First-principles data

The ligand transfer O* + CH3COCl → O-CO(CH3)* + Cl*, which hands Cl to a top Zn atom (originally bonded to 3 O) on pristine wurtzite ZnO(10$\bar{1}$0) (1.34 nm² supercell) was studied in r²SCAN+rVV10, where its zero-point correction to the adsorption energy before reaction equals 0.03 eV and its zero-point correction to the reaction energy (from the separated reactants to the product) equals 0.06 eV.
Within r²SCAN+rVV10, the reaction AlCl3(g) + H* → AlCl2* + HCl(g) (exchange with a surface group; the molecule's Cl atom bonds to the surface group's H atom, and the rest of the molecule stays on the surface) at a surface N adatom on H-covered GaN(0001)-2×2 with N adatoms (1.05 nm² cell) is found to have a zero-point correction to the adsorption energy before reaction of 0.02 eV and a zero-point correction to the reaction energy (from the separated reactants to the separated products) of -0.13 eV.
Within r²SCAN+rVV10, the etch step (*Ge)2GeF2 + HCl(g) → (*Ge)GeClF2 + *GeH (HCl breaking the Ge-Ge back bond; once the site has reacted with 1 F2) on mono-F-terminated Ge(111), one F per top-layer Ge (1.25 nm² supercell) (remark: an adsorbed atom starts beneath the surface) is found to have a zero-point correction to the adsorption energy before reaction of 0.05 eV.
The etch step HBr(g) → Br (on 1 Zr) + H (on 1 O), with the surface's Zr-F and Zr-F formed, and O-Zr and Zr-F parted (HBr splitting its H-Br bond, starting over Zr and O) on fluorinated monoclinic ZrO2(-111), with 18.0 F per nm² (1.33 nm² cell) was studied in r²SCAN+rVV10 (remark: the surface is metastable, as it has a lower form), where its zero-point correction to the adsorption energy before reaction equals 0.04 eV and its zero-point correction to the reaction energy (from the separated reactants to the product) equals 0.14 eV.
Within r²SCAN+rVV10, the etch step (*Si)GeI3 + H2O(g) → *SiH + GeI3(OH)(g) (H2O breaking the last Ge-Si back bond) on Si(111), with one H on each top Si atom (1.15 nm² cell) is found to have a zero-point correction to the adsorption energy before reaction of 0.04 eV and a zero-point correction to the reaction energy (from the separated reactants to the separated products) of -0.02 eV.